First-principles data

With perturbation theory for the dielectric response (r2SCAN), we obtain for Tl2VO4(AsO4) (space group Amm2) a high-frequency dielectric constant ε_∞ used in the polaron model of 4.35.
With r2SCAN+rVV10, we obtain for V2WMo2O12 (space group P21/c) a ΔH_f of -2.3 eV/atom.
With r2SCAN+rVV10, we obtain for Cs2AgYCl6 (space group Fm-3m) an electron effective mass for density of states calculations of 2.29 m₀, a hole density-of-states effective mass of 9.20 m₀, a smallest vertical gap to the next band up among states near the conduction band edge of 0.00 eV, a minimum directional electron effective mass of 1.14 m₀, a m*_e along the heaviest axis of 1.14 m₀ and an energy separation between the CBM and the opposite-spin conduction band edge of 0.00 eV.
With r2SCAN, we obtain for CaYbS2 (space group R-3m) a net magnetic moment μ of 0.0 μ_B/atom.
Calculations on Cu11O12 (space group P-1) with r2SCAN+U+rVV10 yield a max. atomic moment of 0.63 Bohr magnetons, a volume magnetization μ_0M of 0.00 T, an absolute spin polarisation at the Fermi level of 0.00 % and a min(E_non-FM) − E_FM of -31 meV per magnetic atom.
With r2SCAN, we obtain for the (0001) surface of Y3Cd2Ga4Ge2 (space group P-3m1) a WF of 3.8 eV.
Calculations on 1T-HfTe2 (space group P-3m1) with r2SCAN+D4 yield a computed bandgap of 0.0 eV.
With RPBE, we obtain for the (112) surface of Pt2CoGa (space group I4/mmm) (slab: large) a RPBE adsorption energy of O of 0.67 eV.
Calculations on BaHf6N8 (space group P2/m) with r2SCAN+rVV10 yield a surface energy of the most stable facet and termination of 0.68 J m-2 and a work function Φ for the most stable facet and termination of 2.15 eV.
With r2SCAN+rVV10, we obtain for the RhBi4(111) surface (space group Fddd) a surface formation energy of 0.3 J m-2.
With r2SCAN+rVV10, we obtain for CuNbF8 (space group P21) a V/N of 13 A^3/atom.
Calculations on a neutral vacancy on the zinc sublattice in Li2Zn2S3 (space group P42/nmc) (zinc chemical potential at its upper limit) with r2SCAN yield an E_f of 4.7 eV.